We ran DFT-r2SCAN on RuYRa2O6 (No. 225) and found that its Y 4d electron count per atom (filled states) is 1.4, its occupied Y 4d band center relative to the valence band maximum is -3.16 eV, its Ru 4d electron count per atom (filled states) is 5.6, its occupied Ru 4d band center relative to the valence band maximum is -4.07 eV, its O 2p electron count per atom (filled states) is 5.1 and its occupied O 2p band center relative to the valence band maximum is -2.44 eV. We ran r2SCAN+rVV10 on CoCa2 (No. 12) and found that its avg. Bader vol. (Ca) is 24.1 Å^3 and its avg. Bader vol. (Co) is 40.5 Å^3. When Sn7Co2Sc3 (No. 65) is calculated with DFT-r2SCAN, the volume is 21.7 A^3/atom. When PuCm2O6 (P-3m1) is calculated with DFT-r2SCAN, the formation energy is -3.27 eV per atom.